According to r²SCAN, Ga7Ni5Sc [Imm2] has a volume per atom of 13.4 Å3/atom.
According to r²SCAN, AgY2 [Cmcm] has a volume per atom of 26.8 Å3/atom.
At the r2SCAN+rVV10 level, C8H14ClGaN6S2 [P-1] shows a volume per atom of 10.4 Å3/atom.
At the r²SCAN level, CsHgHF6 [Cm] shows a volume per atom of 16.4 Å3/atom.
At the r²SCAN level, lithium erbium tetraphosphate [C2/c] shows a volume per atom of 12.1 Å3/atom.
According to r2SCAN+rVV10, AuAgLi2I4 [I-42m] has a volume per atom of 32.7 Å3/atom.
According to r2SCAN+rVV10, Ca2KCs2Cl7 [I4/mmm] has a volume per atom of 32.5 Å3/atom.
According to r2SCAN+U, CoCdP4O12 [C2/c] has a volume per atom of 12.6 Å3/atom.
According to r2SCAN+rVV10, C14H12O8S [P-1] has a volume per atom of 9.1 Å3/atom.
According to r²SCAN, In4AgMg3 [C2/m] has a volume per atom of 23.7 Å3/atom.
At the r²SCAN level, Ba2GeO4 [P21/c] shows a volume per atom of 19.7 Å3/atom.
According to r²SCAN, ZrNa3F7 [Cm] has a volume per atom of 13.7 Å3/atom.